We ran transition-state theory on rev-vdW-DF2//r2SCAN+rVV10 on the reaction O-H* + MoO2Cl2 → O-MoO2Cl* + HCl at a full inhibitor layer of butyltrihydroxysilane (bound by Si(nBu)(OH)3 + H* → SiC4H11O2* + H2O; 2.8 per nm²), less one molecule per cell, on amorphous SiO2 surface with an OH density of 4.1 nm⁻² (lateral cell area 1.45 nm², under 10 Pa of gas) (remark: not checked against measurements; one patch of a glass that a learned potential made; the slab has a lower form; with estimated vibrations) and found that its log10 of the net rate per site in s⁻¹, ignoring competing reactions (250 °C) is 2.4, its log10 of the net rate per site in s⁻¹, ignoring competing reactions (400 °C) is 1.6 and its log10 of the net rate per site in s⁻¹, ignoring competing reactions (550 °C) is 1.1.